DFT results

* an isolated pair of neutral Rh and Ta atoms, lowest electronic state found, relative to the separate atoms: scalar-relativistic r²SCAN (remark: not checked against measurements) pair potential V(r) at r = 0.35 Å 10879.9 eV, pair potential V(r) at r = 0.4 Å 7435.5 eV, pair potential V(r) at r = 0.45 Å 5163.5 eV, pair potential V(r) at r = 0.5 Å 3627.4 eV, pair potential V(r) at r = 0.6 Å 1928.9 eV, pair potential V(r) at r = 0.7 Å 1094.8 eV
* Ge–La pair (neutral atoms, isolated), lowest state found, E(AB) − E(A) − E(B): scalar-relativistic MP2 (remark: not checked against measurements) pair potential V(r) at r = 1 Å 202.8 eV, pair potential V(r) at r = 1.1 Å 135.0 eV, pair potential V(r) at r = 1.2 Å 90.93 eV, pair potential V(r) at r = 1.3 Å 61.16 eV, pair potential V(r) at r = 1.4 Å 40.76 eV, pair potential V(r) at r = 1.8 Å 5.664 eV
* Se–Te pair (neutral atoms, isolated), lowest state found, E(AB) − E(A) − E(B): scalar-relativistic r²SCAN (remark: not checked against measurements) pair potential V(r) at r = 1.3 Å 59.14 eV, pair potential V(r) at r = 1.4 Å 38.73 eV, pair potential V(r) at r = 1.5 Å 24.58 eV, pair potential V(r) at r = 1.6 Å 14.78 eV, pair potential V(r) at r = 1.8 Å 3.506 eV, pair potential V(r) at r = 2 Å -1.407 eV
* Li–Re pair (neutral atoms, isolated), lowest state found, E(AB) − E(A) − E(B): scalar-relativistic r²SCAN (remark: not checked against measurements; lacks spin-orbit coupling, which matters here) pair potential V(r) at r = 2.2 Å -0.626 eV
* Na–Cs pair (neutral atoms, isolated), lowest state found, E(AB) − E(A) − E(B): scalar-relativistic ωB97M-V (remark: not checked against measurements) pair potential V(r) at r = 0.6 Å 684.2 eV, pair potential V(r) at r = 0.7 Å 424.3 eV, pair potential V(r) at r = 0.8 Å 263.4 eV, pair potential V(r) at r = 0.9 Å 166.7 eV, pair potential V(r) at r = 1 Å 109.4 eV, pair potential V(r) at r = 1.1 Å 74.81 eV
* an isolated pair of neutral Sc and Zn atoms, lowest electronic state found, relative to the separate atoms: scalar-relativistic ωB97M-V (remark: not checked against measurements) pair potential V(r) at r = 0.2 Å 11548.2 eV, pair potential V(r) at r = 0.25 Å 7029.0 eV, pair potential V(r) at r = 0.3 Å 4527.9 eV, pair potential V(r) at r = 0.35 Å 3080.1 eV, pair potential V(r) at r = 0.4 Å 2194.8 eV, pair potential V(r) at r = 0.45 Å 1598.2 eV
* Nb–Pt pair (neutral atoms, isolated), lowest state found, E(AB) − E(A) − E(B): scalar-relativistic PBE0 (remark: not checked against measurements) pair potential V(r) at r = 0.35 Å 10704.7 eV, pair potential V(r) at r = 0.4 Å 7354.8 eV, pair potential V(r) at r = 0.45 Å 5134.3 eV, pair potential V(r) at r = 0.5 Å 3635.4 eV, pair potential V(r) at r = 0.6 Å 1962.7 eV, pair potential V(r) at r = 0.7 Å 1135.2 eV
* I–Re pair (neutral atoms, isolated), lowest state found, E(AB) − E(A) − E(B): scalar-relativistic CCSD(T) (remark: not checked against measurements) pair potential V(r) at r = 1.1 Å 209.8 eV
* He–In pair (neutral atoms, isolated), lowest state found, E(AB) − E(A) − E(B): scalar-relativistic MP2 (remark: not checked against measurements) pair potential V(r) at r = 1.3 Å 6.825 eV, pair potential V(r) at r = 1.4 Å 4.725 eV, pair potential V(r) at r = 1.5 Å 3.329 eV, pair potential V(r) at r = 1.6 Å 2.382 eV, pair potential V(r) at r = 1.8 Å 1.259 eV, pair potential V(r) at r = 2 Å 0.676 eV
* Br–Tc pair (neutral atoms, isolated), lowest state found, E(AB) − E(A) − E(B): scalar-relativistic PBE0 (remark: not checked against measurements) pair potential V(r) at r = 0.3 Å 9368.6 eV, pair potential V(r) at r = 0.35 Å 6244.3 eV, pair potential V(r) at r = 0.4 Å 4371.7 eV, pair potential V(r) at r = 0.45 Å 3175.1 eV, pair potential V(r) at r = 0.5 Å 2267.4 eV, pair potential V(r) at r = 0.6 Å 1218.1 eV
* an isolated pair of neutral Tc and Hg atoms, lowest electronic state found, relative to the separate atoms: scalar-relativistic r²SCAN (remark: not checked against measurements; r2SCAN's free Tc atom has a configuration that isn't the lowest in CCSD(T)) pair potential V(r) at r = 1.8 Å 10.22 eV, pair potential V(r) at r = 2 Å 4.160 eV, pair potential V(r) at r = 2.2 Å 1.299 eV, pair potential V(r) at r = 2.4 Å 0.109 eV, pair potential V(r) at r = 2.6 Å -0.305 eV
* Mn–Y pair (neutral atoms, isolated), lowest state found, E(AB) − E(A) − E(B): scalar-relativistic LDA (remark: not checked against measurements) pair potential V(r) at r = 2 Å -2.487 eV, pair potential V(r) at r = 2.2 Å -2.361 eV
* Si–Fe pair (neutral atoms, isolated), lowest state found, E(AB) − E(A) − E(B): scalar-relativistic Hartree-Fock (remark: not checked against measurements) pair potential V(r) at r = 0.5 Å 745.0 eV, pair potential V(r) at r = 0.6 Å 434.3 eV, pair potential V(r) at r = 0.7 Å 266.5 eV, pair potential V(r) at r = 0.8 Å 161.8 eV, pair potential V(r) at r = 0.9 Å 98.87 eV, pair potential V(r) at r = 1 Å 61.87 eV
* an isolated pair of neutral Ba and W atoms, lowest electronic state found, relative to the separate atoms: scalar-relativistic PBE0 (remark: not checked against measurements) pair potential V(r) at r = 0.9 Å 500.0 eV, pair potential V(r) at r = 1 Å 317.2 eV, pair potential V(r) at r = 1.1 Å 204.0 eV
* free pair of neutral nickel atoms, lowest state found, E(AB) − E(A) − E(B): scalar-relativistic r²SCAN (remark: not checked against measurements) pair potential V(r) at r = 0.6 Å 625.0 eV, pair potential V(r) at r = 0.7 Å 354.0 eV, pair potential V(r) at r = 0.8 Å 211.8 eV, pair potential V(r) at r = 0.9 Å 126.1 eV, pair potential V(r) at r = 1 Å 74.62 eV, pair potential V(r) at r = 1.1 Å 43.86 eV
* Mg–Ca pair (neutral atoms, isolated), lowest state found, E(AB) − E(A) − E(B): scalar-relativistic LDA (remark: not checked against measurements) pair potential V(r) at r = 0.125 Å 11898.4 eV, pair potential V(r) at r = 0.15 Å 8674.0 eV, pair potential V(r) at r = 0.2 Å 4997.3 eV, pair potential V(r) at r = 0.25 Å 3130.8 eV, pair potential V(r) at r = 0.3 Å 2112.0 eV, pair potential V(r) at r = 0.35 Å 1516.0 eV
* an isolated pair of neutral Li and Mn atoms, lowest electronic state found, relative to the separate atoms: scalar-relativistic r²SCAN (remark: not checked against measurements) pair potential V(r) at r = 1.3 Å 5.605 eV, pair potential V(r) at r = 1.4 Å 4.078 eV, pair potential V(r) at r = 1.5 Å 2.971 eV, pair potential V(r) at r = 1.6 Å 2.127 eV, pair potential V(r) at r = 1.8 Å 0.961 eV, pair potential V(r) at r = 2 Å 0.279 eV
* N–Si pair (neutral atoms, isolated), lowest state found, E(AB) − E(A) − E(B): scalar-relativistic r²SCAN (remark: not checked against measurements) pair potential V(r) at r = 0.1 Å 7482.4 eV, pair potential V(r) at r = 0.125 Å 5256.9 eV, pair potential V(r) at r = 0.2 Å 2358.5 eV, pair potential V(r) at r = 0.25 Å 1540.0 eV, pair potential V(r) at r = 0.3 Å 1038.8 eV, pair potential V(r) at r = 0.35 Å 717.0 eV
* an isolated pair of neutral Ca and Cd atoms, lowest electronic state found, relative to the separate atoms: scalar-relativistic r²SCAN (remark: not checked against measurements) pair potential V(r) at r = 0.6 Å 980.5 eV, pair potential V(r) at r = 0.7 Å 567.1 eV, pair potential V(r) at r = 0.8 Å 338.9 eV, pair potential V(r) at r = 0.9 Å 212.5 eV, pair potential V(r) at r = 1 Å 138.8 eV, pair potential V(r) at r = 1.1 Å 93.12 eV
* Cr–Zn pair (neutral atoms, isolated), lowest state found, E(AB) − E(A) − E(B): scalar-relativistic LDA (remark: not checked against measurements) pair potential V(r) at r = 0.25 Å 7760.9 eV, pair potential V(r) at r = 0.3 Å 5017.5 eV, pair potential V(r) at r = 0.35 Å 3428.6 eV, pair potential V(r) at r = 0.4 Å 2432.1 eV, pair potential V(r) at r = 0.45 Å 1681.6 eV, pair potential V(r) at r = 0.5 Å 1180.3 eV
* Na–Os pair (neutral atoms, isolated), lowest state found, E(AB) − E(A) − E(B): scalar-relativistic CCSD(T) (remark: not checked against measurements; lacks spin-orbit coupling, which matters here) pair potential V(r) at r = 0.9 Å 152.8 eV, pair potential V(r) at r = 1 Å 99.00 eV, pair potential V(r) at r = 1.1 Å 63.79 eV, pair potential V(r) at r = 1.2 Å 41.28 eV, pair potential V(r) at r = 1.3 Å 26.68 eV, pair potential V(r) at r = 1.4 Å 17.35 eV
* Ag–Pt pair (neutral atoms, isolated), lowest state found, E(AB) − E(A) − E(B): scalar-relativistic MP2 (remark: not checked against measurements; lacks spin-orbit coupling, which matters here) pair potential V(r) at r = 1.1 Å 178.7 eV, pair potential V(r) at r = 1.2 Å 115.2 eV, pair potential V(r) at r = 1.3 Å 74.15 eV, pair potential V(r) at r = 1.4 Å 46.84 eV, pair potential V(r) at r = 1.5 Å 29.43 eV, pair potential V(r) at r = 1.6 Å 17.80 eV
* K–W pair (neutral atoms, isolated), lowest state found, E(AB) − E(A) − E(B): scalar-relativistic PBE0 (remark: not checked against measurements) pair potential V(r) at r = 0.7 Å 607.7 eV, pair potential V(r) at r = 0.8 Å 367.1 eV, pair potential V(r) at r = 0.9 Å 226.7 eV
* Li–I pair (neutral atoms, isolated), lowest state found, E(AB) − E(A) − E(B): scalar-relativistic r²SCAN (remark: not checked against measurements) pair potential V(r) at r = 0.35 Å 929.6 eV, pair potential V(r) at r = 0.4 Å 671.7 eV, pair potential V(r) at r = 0.45 Å 502.4 eV, pair potential V(r) at r = 0.5 Å 383.6 eV, pair potential V(r) at r = 0.6 Å 229.9 eV, pair potential V(r) at r = 0.7 Å 140.6 eV
* Ne–Ba pair (neutral atoms, isolated), lowest state found, E(AB) − E(A) − E(B): scalar-relativistic MP2 (remark: not checked against measurements) pair potential V(r) at r = 3.25 Å 0.120 eV, pair potential V(r) at r = 3.5 Å 0.079 eV
* F–Mn pair (neutral atoms, isolated), lowest state found, E(AB) − E(A) − E(B): scalar-relativistic CCSD(T) (remark: not checked against measurements) pair potential V(r) at r = 1.5 Å -2.335 eV
* Rh–I pair (neutral atoms, isolated), lowest state found, E(AB) − E(A) − E(B): scalar-relativistic LDA (remark: not checked against measurements) pair potential V(r) at r = 1.4 Å 41.89 eV, pair potential V(r) at r = 1.5 Å 25.11 eV, pair potential V(r) at r = 1.6 Å 14.28 eV, pair potential V(r) at r = 1.8 Å 2.746 eV, pair potential V(r) at r = 2 Å -1.905 eV, pair potential V(r) at r = 2.2 Å -3.542 eV
* Al–Re pair (neutral atoms, isolated), lowest state found, E(AB) − E(A) − E(B): scalar-relativistic MP2 (remark: not checked against measurements; lacks spin-orbit coupling, which matters here) pair potential V(r) at r = 1.5 Å 13.26 eV, pair potential V(r) at r = 1.6 Å 8.273 eV, pair potential V(r) at r = 1.8 Å 2.782 eV, pair potential V(r) at r = 2 Å 0.572 eV, pair potential V(r) at r = 2.2 Å -0.103 eV
* Nb–W pair (neutral atoms, isolated), lowest state found, E(AB) − E(A) − E(B): scalar-relativistic ωB97M-V (remark: not checked against measurements; lacks spin-orbit coupling, which matters here) pair potential V(r) at r = 1.8 Å -1.512 eV, pair potential V(r) at r = 2 Å -3.133 eV
* La–Os pair (neutral atoms, isolated), lowest state found, E(AB) − E(A) − E(B): scalar-relativistic Hartree-Fock (remark: not checked against measurements; lacks spin-orbit coupling, which matters here) pair potential V(r) at r = 1.8 Å 5.326 eV, pair potential V(r) at r = 2 Å 1.380 eV
* P–Os pair (neutral atoms, isolated), lowest state found, E(AB) − E(A) − E(B): scalar-relativistic LDA (remark: not checked against measurements; lacks spin-orbit coupling, which matters here) pair potential V(r) at r = 0.9 Å 190.7 eV, pair potential V(r) at r = 1 Å 116.5 eV, pair potential V(r) at r = 1.1 Å 70.50 eV, pair potential V(r) at r = 1.2 Å 42.18 eV, pair potential V(r) at r = 1.3 Å 24.32 eV, pair potential V(r) at r = 1.4 Å 12.36 eV
* K–Cr pair (neutral atoms, isolated), lowest state found, E(AB) − E(A) − E(B): scalar-relativistic r²SCAN (remark: not checked against measurements) pair potential V(r) at r = 1.1 Å 50.69 eV, pair potential V(r) at r = 1.2 Å 34.38 eV, pair potential V(r) at r = 1.3 Å 23.46 eV, pair potential V(r) at r = 1.4 Å 16.15 eV, pair potential V(r) at r = 1.5 Å 10.96 eV, pair potential V(r) at r = 1.6 Å 7.499 eV